Simulation summary

According to r2SCAN, a Ga atom (neighbours O at 1.82, 1.86, 1.91 and 1.94 Å; nearest metal Ga at 3.03 Å; 3.27 Å from the defect) at interstitial H (charge +1; as a hydroxyl; nearest metals Ga at 2.4 Å, Ga at 2.4 Å, Ga at 2.8 Å, Zn at 2.9 Å and Ga at 3.0 Å) in amorphous In-Ga-Zn oxide (In:Ga:Zn = 1:4:1) (remark: such values missed their lab check; a learned potential made the glass) has a ⁷¹Ga NMR quadrupolar coupling parameter C_Q of 18.8 MHz and an asymmetry parameter of the nuclear quadrupole interaction of 0.22. At the r2SCAN level, a Ga atom (bonded to 4 O; to 5 O without the defect; 1.84 Å from the defect) at an O vacancy (charge +2; the missing O was bonded to 1 In and 2 Ga; nearest metals Ga at 1.8 Å, In at 1.9 Å, Ga at 2.9 Å, Ga at 3.2 Å and In at 3.7 Å) in In-Ga-O in the amorphous phase (In:Ga at. ratio 1:1) (remark: such values missed their lab check; a learned potential made the glass) shows a ⁷¹Ga NMR quadrupolar coupling parameter C_Q of 21.6 MHz and an asymmetry parameter of the nuclear quadrupole interaction of 0.39. According to HSE06 on r2SCAN geometries, a Ga atom (bonded to 4 O; 3.31 Å from the defect) at an O vacancy (charge 0; the missing O was bonded to 1 Ga and 3 Zn; nearest metals Zn at 1.6 Å, Zn at 1.6 Å, Zn at 1.9 Å, Ga at 2.2 Å and Ga at 3.2 Å) in amorphous Ga-Zn oxide (Ga:Zn = 1:1) (remark: such values missed their lab check; a learned potential made the glass) has a ⁷¹Ga NMR quadrupolar coupling parameter C_Q of -7.6 MHz. According to HSE06 on r2SCAN geometries, a Ga atom (bonded to 4 O at 1.83 to 1.91 Å) (the higher in coupling of 2 such) in Ga$_{2}$O$_{3}$ with an amorphous structure (defect-free, melt-quenched sample 5) (remark: such values missed their lab check; a learned potential made the glass) has a ⁷¹Ga NMR quadrupolar coupling parameter C_Q of 15.8 MHz.